Crystal, Space group, Theory, V/N [Å3/atom]
monoclinic molybdenum monosulfide, No. 6, r2SCAN+rVV10, 17.1